Computed values

Crystal; System; Functional; Remark; Initial-state O 1s core-level shift (CLS) from the mean O binding energy in the defect-free film [eV]; O 1s binding energy shift in the initial-state approximation, relative to the same atom without the defect [eV]
amorphous oxide of Ga and Zn in the atomic ratio 2:1; "O atom (bonded to 2 Ga and 1 Zn; 3.94 Å from the defect) at interstitial H (charge -1; as H on metal; nearest metals Ga at 1.6 Å, Ga at 3.3 Å, Ga at 3.4 Å, Ga at 3.5 Å and Ga at 3.5 Å)"; r²SCAN; "not checked against measurements; a learned potential made the glass; usually not the lowest form at this charge; without the cell's charged background, about 0.2 eV higher per unit of positive charge; with the core hole its sign may differ"; -0.21; 0.05
amorphous oxide of In and Ga in the atomic ratio 1:5; "O atom (bonded to 1 In and 3 Ga; 3.60 Å from the defect) at an O vacancy (charge +2; the missing O was bonded to 1 In and 2 Ga; nearest metals Ga at 2.2 Å, Ga at 2.4 Å, Ga at 2.8 Å, Ga at 2.8 Å and In at 2.9 Å)"; r²SCAN; "not checked against measurements; a learned potential made the glass; without the cell's charged background, about 0.2 eV higher per unit of positive charge; with the core hole its sign may differ"; -0.29; 0.06
non-crystalline In–Ga–Zn oxide with [In]:[Ga]:[Zn] = 1:2:1; "O atom (bonded to 1 Ga and 2 Zn; 1.81 Å from the defect) at interstitial H (charge +1; as a hydroxyl; nearest metals Zn at 2.4 Å, Ga at 2.5 Å, In at 2.7 Å, Zn at 2.8 Å and Zn at 2.9 Å)"; r²SCAN; "not checked against measurements; a learned potential made the glass; without the cell's charged background, about 0.2 eV higher per unit of positive charge; with the core hole its sign may differ"; 0.10; 0.30
amorphous In-Ga-Zn oxide (In:Ga:Zn = 5:1:6); "O atom (of a hydroxyl; neighbours Ga at 1.96 Å (which has 5 O), In at 2.18 Å (6 O), Zn at 2.33 Å (5 O); H at 0.974 Å; 0.97 Å from the defect) at interstitial H (charge -1; as a hydroxyl; nearest metals Zn at 2.4 Å, Zn at 2.4 Å, Zn at 2.4 Å, Ga at 2.6 Å and In at 2.7 Å)"; r²SCAN; "not checked against measurements; a learned potential made the glass; it may ionize in a larger cell; metals trap two of the electrons, and in HSE06 such forms are almost never as stable as charge +1; includes a lasting rearrangement of the glass; without the cell's charged background, about 0.2 eV higher per unit of positive charge; with the core hole its sign may differ"; 1.01; 1.14
amorphous In-Ga-Zn oxide (In:Ga:Zn = 1:4:1); "O atom (bonded to 1 In, 2 Ga and 1 Zn; 2.69 Å from the defect) at an O vacancy holding two H (charge 0; as two H on metals; the missing O was bonded to 3 Ga and 1 Zn; nearest metals Ga at 1.7 Å, Ga at 2.0 Å, Ga at 2.4 Å, Zn at 2.7 Å and Ga at 3.5 Å)"; r²SCAN; "not checked against measurements; a learned potential made the glass; with the core hole its sign may differ"; 0.07; -0.04
non-crystalline In–Ga–Zn oxide with [In]:[Ga]:[Zn] = 2:3:1; "O atom (bonded to 1 In and 2 Ga; 2.16 Å from the defect) at interstitial H (charge -1; as a hydroxyl; nearest metals Ga at 2.6 Å, Ga at 2.6 Å, Ga at 2.8 Å, Ga at 3.4 Å and Zn at 3.4 Å)"; r²SCAN; "not checked against measurements; a learned potential made the glass; it may ionize in a larger cell; metals trap two of the electrons, and in HSE06 such forms are almost never as stable as charge +1; without the cell's charged background, about 0.2 eV higher per unit of positive charge; with the core hole its sign may differ"; -0.10; -0.32
amorphous In-Zn oxide (In:Zn = 1:2); "O atom (bonded to 1 In and 3 Zn; 2.26 Å from the defect) at an O vacancy holding two H (charge +2; as one H on metal and a hydroxyl; the missing O was bonded to 2 In and 2 Zn; nearest metals Zn at 1.9 Å, In at 2.4 Å, Zn at 2.7 Å, In at 2.7 Å and Zn at 3.1 Å)"; r²SCAN; "not checked against measurements; a learned potential made the glass; without the cell's charged background, about 0.2 eV higher per unit of positive charge; with the core hole its sign may differ"; 0.51; 0.34
amorphous oxide of In and Zn in the atomic ratio 1:5; "O atom (bonded to 1 In and 3 Zn; 2.87 Å from the defect) at an O vacancy (charge +2; the missing O was bonded to 2 In and 2 Zn; nearest metals Zn at 2.0 Å, In at 2.4 Å, Zn at 2.6 Å, In at 2.9 Å and Zn at 3.3 Å)"; r²SCAN; "not checked against measurements; a learned potential made the glass; without the cell's charged background, about 0.2 eV higher per unit of positive charge; with the core hole its sign may differ"; 0.44; 0.18
non-crystalline In–Ga–Zn oxide with [In]:[Ga]:[Zn] = 4:1:1; "O atom (bonded to 3 In and 1 Zn; 2.90 Å from the defect) at an O vacancy holding two H (charge +2; as one H on metal and a hydroxyl; the missing O was bonded to 3 In; nearest metals In at 2.1 Å, In at 2.1 Å, In at 2.2 Å, In at 3.0 Å and In at 3.5 Å)"; r²SCAN; "not checked against measurements; a learned potential made the glass; the structure isn't a minimum in HSE06; without the cell's charged background, about 0.2 eV higher per unit of positive charge; with the core hole its sign may differ"; -0.07; 0.17
amorphous oxide of In and Zn in the atomic ratio 2:1; "O atom (of a hydroxyl; neighbours Zn at 2.08 Å (which has 5 O), In at 2.17 Å (6 O), In at 2.32 Å (6 O); H at 0.981 Å; 0.98 Å from the defect) at interstitial H (charge -1; as a hydroxyl; nearest metals In at 2.2 Å, In at 2.5 Å, Zn at 2.5 Å, In at 2.9 Å and Zn at 3.2 Å)"; r²SCAN; "not checked against measurements; a learned potential made the glass; it may ionize in a larger cell; metals trap two of the electrons, and in HSE06 such forms are almost never as stable as charge +1; without the cell's charged background, about 0.2 eV higher per unit of positive charge; with the core hole its sign may differ"; 0.90; 0.92
amorphous In-Ga-Zn oxide (In:Ga:Zn = 10:1:1); "O atom (bonded to 4 In; 2.63 Å from the defect) at interstitial H (charge -1; as a hydroxyl; nearest metals Zn at 2.5 Å, In at 2.6 Å, In at 2.8 Å, In at 2.9 Å and In at 3.3 Å)"; r²SCAN; "not checked against measurements; a learned potential made the glass; it may ionize in a larger cell; metals trap two of the electrons, and in HSE06 such forms are almost never as stable as charge +1; without the cell's charged background, about 0.2 eV higher per unit of positive charge; with the core hole its sign may differ"; 0.22; 0.14
non-crystalline Ga2O3; "O atom (bonded to 3 Ga; 2.66 Å from the defect) (the higher in shift of 2 such) at an O vacancy holding one H (charge -1; as H on metal; the missing O was bonded to 3 Ga; nearest metals Ga at 1.5 Å, Ga at 1.8 Å, Ga at 2.2 Å, Ga at 3.3 Å and Ga at 3.4 Å)"; r²SCAN; "not checked against measurements; a learned potential made the glass; metals trap two of the electrons; without the cell's charged background, about 0.2 eV higher per unit of positive charge; with the core hole its sign may differ"; -0.01; 0.07
amorphous oxide of Ga and Zn in the atomic ratio 5:1; "O atom (bonded to 3 Ga and 1 Zn; 2.63 Å from the defect) at interstitial H (charge +1; as a hydroxyl; nearest metals Ga at 2.3 Å, Zn at 2.3 Å, Ga at 2.6 Å, Ga at 2.7 Å and Ga at 2.8 Å)"; r²SCAN; "not checked against measurements; a learned potential made the glass; includes a lasting rearrangement of the glass; without the cell's charged background, about 0.2 eV higher per unit of positive charge; with the core hole its sign may differ"; 0.24; -0.38
non-crystalline In–Ga–Zn oxide with [In]:[Ga]:[Zn] = 3:2:1; "O atom (bonded to 3 In and 1 Ga; 3.37 Å from the defect) at interstitial H (charge -1; as a hydroxyl; nearest metals In at 2.6 Å, In at 2.6 Å, Ga at 2.7 Å, In at 2.7 Å and Ga at 3.0 Å)"; r²SCAN; "not checked against measurements; a learned potential made the glass; it may ionize in a larger cell; metals trap two of the electrons, and in HSE06 such forms are almost never as stable as charge +1; without the cell's charged background, about 0.2 eV higher per unit of positive charge; with the core hole its sign may differ"; -0.14; 0.10
non-crystalline In–Ga–Zn oxide with [In]:[Ga]:[Zn] = 3:1:1; "O atom (bonded to 2 In and 2 Ga; 3.38 Å from the defect) at an O vacancy (charge +2; the missing O was bonded to 2 In and 1 Ga; nearest metals Ga at 1.7 Å, In at 2.1 Å, In at 2.3 Å, In at 3.2 Å and Ga at 3.3 Å)"; r²SCAN; "not checked against measurements; a learned potential made the glass; without the cell's charged background, about 0.2 eV higher per unit of positive charge; with the core hole its sign may differ"; 0.19; -0.07
amorphous oxide of In and Ga in the atomic ratio 1:1; "O atom (bonded to 2 In and 1 Ga; 3.10 Å from the defect) at an O vacancy (charge 0; the missing O was bonded to 3 In and 1 Ga; nearest metals Ga at 1.5 Å, In at 2.0 Å, In at 2.4 Å, In at 2.5 Å and Ga at 3.5 Å)"; r²SCAN; "not checked against measurements; a learned potential made the glass; with the core hole its sign may differ"; -0.01; 0.20
amorphous oxide of Ga and Zn in the atomic ratio 1:5; "O atom (of a hydroxyl; neighbours Zn at 2.06 Å (which has 5 O), Zn at 2.07 Å (4 O), Zn at 2.10 Å (3 O); H at 0.970 Å; 0.97 Å from the defect) at interstitial H (charge -1; as a hydroxyl; nearest metals Zn at 2.3 Å, Zn at 2.3 Å, Zn at 2.4 Å, Zn at 2.4 Å and Zn at 2.5 Å)"; r²SCAN; "not checked against measurements; a learned potential made the glass; it may ionize in a larger cell; metals trap two of the electrons, and in HSE06 such forms are almost never as stable as charge +1; includes a lasting rearrangement of the glass; without the cell's charged background, about 0.2 eV higher per unit of positive charge; with the core hole its sign may differ"; 0.33; 0.17
amorphous oxide of In and Ga in the atomic ratio 1:2; "O atom (bonded to 1 In and 2 Ga; 3.60 Å from the defect) at an O vacancy (charge 0; the missing O was bonded to 2 In and 2 Ga; nearest metals In at 1.8 Å, Ga at 2.1 Å, Ga at 2.1 Å, In at 2.6 Å and Ga at 3.3 Å)"; r²SCAN; "not checked against measurements; a learned potential made the glass; with the core hole its sign may differ"; -0.26; -0.28
amorphous oxide of Ga and Zn in the atomic ratio 1:1; "O atom (bonded to 1 Ga and 2 Zn; 3.86 Å from the defect) at interstitial H (charge -1; as a hydroxyl; nearest metals Zn at 2.6 Å, Ga at 2.6 Å, Zn at 2.7 Å, Zn at 2.8 Å and Ga at 2.9 Å)"; r²SCAN; "not checked against measurements; a learned potential made the glass; metals trap two of the electrons; without the cell's charged background, about 0.2 eV higher per unit of positive charge; with the core hole its sign may differ"; -0.65; -0.18
amorphous In-Ga-Zn oxide (In:Ga:Zn = 2:1:2); "O atom (bonded to 1 In, 1 Ga and 2 Zn; 3.52 Å from the defect) at interstitial H (charge -1; as a hydroxyl; nearest metals Zn at 2.6 Å, Zn at 2.7 Å, In at 2.7 Å, Ga at 3.0 Å and Zn at 3.2 Å)"; r²SCAN; "not checked against measurements; a learned potential made the glass; it may ionize in a larger cell; metals trap two of the electrons, and in HSE06 such forms are almost never as stable as charge +1; includes a lasting rearrangement of the glass; without the cell's charged background, about 0.2 eV higher per unit of positive charge; with the core hole its sign may differ"; 0.40; -0.09
a-InGaZnO4 obtained at a quenching rate of 3 K ps⁻¹; "O atom (bonded to 2 In, 1 Ga and 1 Zn; 3.24 Å from the defect) at an O vacancy (charge 0; the missing O was bonded to 1 In, 1 Ga and 1 Zn; nearest metals Zn at 1.5 Å, In at 1.6 Å, Ga at 2.6 Å, Ga at 3.3 Å and In at 3.7 Å)"; r²SCAN; "not checked against measurements; a learned potential made the glass; with the core hole its sign may differ"; 0.07; -0.08
amorphous In-Ga-Zn oxide (In:Ga:Zn = 2:1:3); "O atom (bonded to 1 In and 2 Zn; to 1 In and 3 Zn without the defect; 3.09 Å from the defect) at an O vacancy (charge +2; the missing O was bonded to 2 In and 2 Zn; nearest metals In at 2.3 Å, In at 2.6 Å, Zn at 2.7 Å, Zn at 3.0 Å and Zn at 3.1 Å)"; r²SCAN; "not checked against measurements; a learned potential made the glass; without the cell's charged background, about 0.2 eV higher per unit of positive charge; with the core hole its sign may differ"; -0.23; -0.07
non-crystalline In–Ga–Zn oxide with [In]:[Ga]:[Zn] = 5:1:3; "O atom (bonded to 2 In and 2 Zn; 4.00 Å from the defect) at interstitial H (charge -1; as H on metal; nearest metals In at 1.8 Å, In at 2.0 Å, Zn at 2.5 Å, Zn at 2.7 Å and In at 2.9 Å)"; r²SCAN; "not checked against measurements; a learned potential made the glass; usually not the lowest form at this charge; without the cell's charged background, about 0.2 eV higher per unit of positive charge; with the core hole its sign may differ"; -0.23; -0.21
amorphous oxide of In and Ga in the atomic ratio 2:1; "O atom (bonded to 3 In; 3.76 Å from the defect) at interstitial H (charge +1; as a hydroxyl; nearest metals In at 2.5 Å, In at 2.5 Å, In at 2.8 Å, In at 3.0 Å and In at 3.1 Å)"; r²SCAN; "not checked against measurements; a learned potential made the glass; without the cell's charged background, about 0.2 eV higher per unit of positive charge; with the core hole its sign may differ"; -0.12; 0.16